Simulation summary

Ba2BiCu4Sn3 in P-4m2, no. 115, on the lattice of Ba2Pd4Sn3Bi by DFT (PBEsol) → DOS within ~0.2 eV of E_F 0.475 states/eV per atom
BCoNi in Aem2, no. 39, +0.75% biaxial strain in the (100) plane by PET-OMat-S (machine-learned potential) → energy difference ΔE with respect to the unstrained lattice 1.307 meV per atom, mean in-plane stress σ_∥ (positive = tensile) 3.212 GPa
S2ScSr in R-3m, no. 166 by PET-OMAD-S (machine-learned potential) (remark: without LO-TO splitting) → top zone-centre optical mode 299 cm⁻¹
Au3CuIn3Ni3 in P3m1, no. 156 by SevenNet-l3i5 (machine-learned potential) → elastic stiffness coefficient c44 22.34 GPa, ν (Hill average) 0.396, isotropic aggregate V_P 3.454 km/s, v_t (polycrystal) 1.435 km/s, Θ_D (elastic) 186.0 K